Calculated properties

## Ir5Pt3 (P4/mmm, #123)
MACE-MPA-0 (machine-learned potential) results
lowest optical phonon at the zone centre (negative if imaginary): 49.54 cm⁻¹

## ClFRb (I4/mmm, #139)
DFT-r2SCAN results
lowest optical phonon at the zone centre (negative if imaginary): 43.93 cm⁻¹
mean electronic relative permittivity: 2.526
long-wavelength refractive index (mean over directions): 1.589
birefringence (extraordinary less ordinary index): 0.419

## WPtNi (I4mm)
DFT-PBEsol results
lowest optical phonon at the zone centre (negative if imaginary): 116.7 cm⁻¹
resistivity from phonons at 300 K (in the basal plane): 12.97 μΩ cm
resistivity from phonons at 300 K (along c): 21.09 μΩ cm
electron-phonon coupling constant λ: 0.409
electrons' mean free path at 300 K: 5.423 nm

## NiO6Zn5 (C2/m, #12)
rigid-ion Morse (force field) results
lowest optical phonon at the zone centre (negative if imaginary): 157.3 cm⁻¹

## As2BaHgSr (Cmc21, #36)
DFT-PBEsol results
lowest optical phonon at the zone centre (negative if imaginary): 48.40 cm⁻¹

## AgGaHg2S4 (I-42m, #121), biaxially strained by -1% in the (001) plane
PET-OMat-S (machine-learned potential) results
lowest optical phonon at the zone centre (negative if imaginary): 28.87 cm⁻¹

## fct CoPt
DFT-r2SCAN results
lowest optical phonon at the zone centre (negative if imaginary): 155.3 cm⁻¹

## Ba2O6RuZn (Fm-3m, #225), under uniaxial strain of -1% in the [111] direction
DFT-PBEsol results
remark: not the ground state
lowest optical phonon at the zone centre (negative if imaginary): 111.2 cm⁻¹

## PdSn2 (Fm-3m), +3% uniaxial strain along [001]
DFT (LDA) results
lowest optical phonon at the zone centre (negative if imaginary): 121.6 cm⁻¹

## CrF6Zn (R-3, #148), under uniaxial strain of +1.2% in the [0001] direction
HISS results
lowest optical phonon at the zone centre (negative if imaginary): 91.31 cm⁻¹

## Cd2SiO4 (I4/mmm), on the lattice of Sr2SiO4
MACE-MPA-0 (machine-learned potential) results
lowest optical phonon at the zone centre (negative if imaginary): -67.07 cm⁻¹

## Cl4GeSi (Pmn21, #31)
DFT (LDA) results
lowest optical phonon at the zone centre (negative if imaginary): 21.00 cm⁻¹

## Cd4SSe2Te (C2/m, #12)
DFT-PBEsol results
lowest optical phonon at the zone centre (negative if imaginary): 21.28 cm⁻¹

## I2Sn (P3m1, #156), [0001]–[1-100] shear strain: +3.38%
rVV10 results
lowest optical phonon at the zone centre (negative if imaginary): 13.84 cm⁻¹

## black orthorhombic CsI3Pb, biaxially strained by -1% in the (001) plane
MACE-MPA-0 (machine-learned potential) results
lowest optical phonon at the zone centre (negative if imaginary): 14.86 cm⁻¹

## La3SSc (Pm-3m, #221)
PET-OMat-S (machine-learned potential) results
lowest optical phonon at the zone centre (negative if imaginary): 59.93 cm⁻¹

## Al4NSb3 (I-42m), +4.5% uniaxial strain along [110]
DFT-PBEsol results
lowest optical phonon at the zone centre (negative if imaginary): 75.98 cm⁻¹

## Ca3Cu2Mg (P4/mmm, #123), biaxially strained by -1% in the (100) plane
PET-OMat-S (machine-learned potential) results
lowest optical phonon at the zone centre (negative if imaginary): 67.87 cm⁻¹

## MgMn4Nb (F-43m, #216)
DFT-HSE06 results
lowest optical phonon at the zone centre (negative if imaginary): -45.39 cm⁻¹

## rhombohedral Ca3O5Si (R3m, #160), under uniaxial strain of +0.5% in the [0001] direction
DFT-PBEsol results
lowest optical phonon at the zone centre (negative if imaginary): 72.60 cm⁻¹
mean electronic relative permittivity: 3.276
long-wavelength refractive index (mean over directions): 1.810
birefringence (extraordinary less ordinary index): 0.004
observed: unstrained Ca3O5Si (hatrurite, R3m): refractive index = 1.718 (at 589 nm, along c), size of the birefringence = 0.006 (at 589 nm, approximate value, natural mineral)

## GaRh2V (P4/mmm, #123)
DFT-PBEsol results
lowest optical phonon at the zone centre (negative if imaginary): 116.0 cm⁻¹

## AsBa3H3Mg3N2 (R3, #146)
DFT-PBEsol results
lowest optical phonon at the zone centre (negative if imaginary): 51.98 cm⁻¹

## chalcopyrite As2MgSi (I-42d, #122), biaxially strained by -3% in the (001) plane
DFT (LDA) results
lowest optical phonon at the zone centre (negative if imaginary): 65.20 cm⁻¹

## NiSn (P6/mmm, #191)
vdW-DF2 results
lowest optical phonon at the zone centre (negative if imaginary): 62.89 cm⁻¹